Simulation summary

Q: What does DD-PBE0 on HSE06 geometries give for a S_C-Be_C pair in diamond (C) (charge -1, spin 1/2, about Cs symmetry, nucleus: S with 3 C at 1.70 to 1.78 Å and 1 Be at 1.76 Å, part of the defect and with the most spin) (remark: the isotropic part lacks core polarization)?
A: The isotropic ³³S hyperfine coupling a is 16.5 MHz and the axial ³³S hyperfine coupling b (A∥ = a + 2b) is 24.6 MHz.

Task: estimate the r²SCAN on HSE06 geometries result for a S_Si-Pt_Si pair in diamond cubic Si in Fd3̄m (charge -1, spin 1/2, about Cs symmetry, nucleus: S with 2 Si at 2.20 Å and 1 Pt at 2.40 Å, part of the defect, 2.4 Å from the atom with the most spin) (remark: this charge is never the stable one; the isotropic part lacks core polarization).
Answer: isotropic ³³S hyperfine coupling a -8.31 MHz and axial ³³S hyperfine coupling b (A∥ = a + 2b) -1.13 MHz